First-principles data

With DFT-HSE06, we obtain for Ga2Rb2Sb2O7 (P-3m1, No. 164) a theoretical band gap of 4.56 eV.
With DFT-r2SCAN, we obtain for Nb3MgO8 (Cm, No. 8) an electron density of states mass of 7.7 m_e, an effective density of conduction states at 300 K of 5.4e+20 per cm³, a distance to the next conduction band of its spin of 0.14 eV, a hole mass of 1.1 m_e, a hole density of states mass of 4.3 m_e and an effective density of valence states at 300 K of 2.2e+20 per cm³.
Calculations on C6ON4 (P21/c, No. 14) with r2SCAN+rVV10 yield a mean Bader basin volume (C) of 7.9 Å³, a mean Bader basin volume (O) of 15.8 Å³ and a mean Bader basin volume (N) of 21.8 Å³.
With DFT-HSE06, we obtain for CuLaSrSe3 (P21/m, No. 11) a theoretical band gap of 1.46 eV.
With DFT-HSE06, we obtain for InMgBiCl6 (P-31c, No. 163) a theoretical least direct gap of 3.69 eV, a theoretical band gap with spin-orbit coupling of 2.61 eV and a theoretical least direct gap with spin-orbit coupling of 2.63 eV.
Calculations on PbBiO2F (P3m1) with DFT-HSE06 yield a theoretical least direct gap of 3.53 eV, a theoretical band gap with spin-orbit coupling of 2.96 eV and a theoretical least direct gap with spin-orbit coupling of 3.35 eV.
Calculations on Sn3Pt4Sr2Ge (P-4m2, No. 115) with DFT-r2SCAN yield a volume of 22.4 Å³/atom.
With DFT-r2SCAN, we obtain for Sn2Au15Sr2 (R-3m, No. 166) a unscreened plasma energy of free electrons of 4.20 eV, a least unscreened plasma energy over polarisations of 3.57 eV, a plasmonic quality −ε1/ε2 at 633 nm of 0.72, a sunlight absorbed by an opaque piece of 32 %, a daylight through a 10 nm film of 34 % and a width of hyperbolic range of 0.00 eV.
With DFT-r2SCAN, we obtain for Pt5Ir (Cmmm, No. 65) a unscreened plasma energy of free electrons of 6.83 eV, a least unscreened plasma energy over polarisations of 6.48 eV, a plasmonic quality −ε1/ε2 at 633 nm of 1.0, a sunlight absorbed by an opaque piece of 19 %, a daylight through a 10 nm film of 15 % and a width of hyperbolic range of 0.00 eV.
With DFT-r2SCAN, we obtain for AuRh8B5 (C2/m, No. 12) a nearest neighbours (Rh–B) of 2.04 Å and a nearest neighbours (Rh–Au) of 2.81 Å.
With r2SCAN+rVV10, we obtain for Bi3CeTl3S8 (R-3m, No. 166) a nearest neighbours (Ce–S) of 2.74 Å, a nearest neighbours (Bi–S) of 2.82 Å and a nearest neighbours (Tl–S) of 3.17 Å.
With DFT-r2SCAN, we obtain for Na2Si3P3 (C2/m) an electrons per atom (filled shells, Si 3p) of 2.6, an electrons per atom (filled shells, P 3p) of 3.9 and a band centre from the valence band top (filled shells, P 3p) of -3.13 eV.
With r2SCAN+rVV10, we obtain for C17H16O4 (P1, No. 1) a mean Bader charge (C) of 0.22 e, a mean Bader charge (H) of 0.06 e and a mean Bader charge (O) of -1.15 e.
Calculations on Al3Fe3Si2 (P-1, No. 2) with DFT-r2SCAN yield a shear modulus of 94.1 GPa, a Young's modulus of 233 GPa, a Poisson ratio of 0.24, a density of 5.07 g/cm³, a hydrostatic bulk modulus of 148 GPa and a universal anisotropy index of 0.39.
With DFT-r2SCAN, we obtain for AuAg3Mg4 (R-3m, No. 166) a width of hyperbolic range of 0.00 eV and a mean interband ε2 from 800 to 2500 nm of 19.
With r2SCAN+rVV10, we obtain for PtF5 (C2/c) a bulk modulus of 29 GPa.